First-principles data

PW91 run on CaAg3 (Pm-3m) finished: formation energy = -0.16 eV/atom
GGA-PBE run on Ti2InC MAX phase, neutral antisite Ti on the In sublattice, 32-atom cell, from the pure elements finished: formation energy = 1.28 eV
PBE0@PBE run on Ge2 Se3 Sn2 Te1 (Pm, #6), two-dimensional structure, 1 layer finished: calculated smallest direct gap = 1.495 eV
r²SCAN run on Ti2CS MAX phase (11-20), 4.7 Å film (remark: doubtful) finished: density of states within about 0.2 eV of the Fermi level = 0.347 states/eV per atom
GGA-PBEsol run on ordered AlSb0.25P0.75 (P-43m, #215) finished: calculated band gap = 0.43 eV
LDA run on Ge2 Pt6 Si1 (P31m, #157) finished: density of states within about 0.4 eV of the Fermi level = 0.217 states/eV per atom
HSEsol run on Bi1 Ge1 Sb1 Te4 (R3m, #160), two-dimensional structure, 2 layers finished: calculated band gap = 0.75 eV [lab value: bulk Bi1 Ge1 Sb1 Te4 (trigonal, R-3m): band gap 0.2 eV]
PBE+D3(BJ) run on β-hafnium nitride iodide, two-dimensional structure, 1 layer finished: formation energy = -1.60 eV/atom
GGA-PBEsol run on monoclinic gallium oxide, Hg atom occupying a Ga lattice site (4-fold site), 12.5% Hg finished: lattice constant a = 12.20 Å, lattice constant b = 3.108 Å, lattice constant c = 6.076 Å, mean distance from the doped site to its 4 nearest neighbours = 2.125 Å, change in volume per atom = 4.984 %
MACE-MPA-0 (machine-learned potential) run on ordered SrSe0.5S0.5 (P4/nmm, #129), neutral Se vacancy (site 2 of 2), 32-atom cell, from the pure elements finished: formation energy = 4.74 eV
GGA-PBEsol run on Nb1 O4 Ru1 (Cmmm, #65) finished: lattice constant a = 6.493 Å, lattice constant b = 6.594 Å, lattice constant c = 3.093 Å
GGA-PBEsol run on Au1 Ge2 Zn1 (010) (Pmn2_1, #31), 13.0 Å film (remark: doubtful: it includes the strain energy of another functional's geometry) finished: surface energy = 0.71 J/m2
r²SCAN0 run on Bi2 Sb1 Sc1 Te6 (Cm, #8), neutral Te vacancy (site 2 of 6), 30-atom cell finished: calculated widest gap near the Fermi level = 1.218 eV, calculated gap between filled and empty levels = 1.218 eV
PET-OMAD-S (machine-learned potential) run on Ga1 Hf1 Li1 (11-20) (P-6m2, #187), 11.0 Å film finished: surface energy = 1.33 J/m2
PET-MAD-S 1.6 (machine-learned potential) run on rock-salt TiN (Fm-3m), (110) surface, 8.9 Å film finished: surface energy = 3.05 J/m2
GGA-PBE run on NbTaSi2 (Amm2), (010) surface, 8.2 Å film finished: density of states within about 0.2 eV of the Fermi level = 0.470 states/eV per atom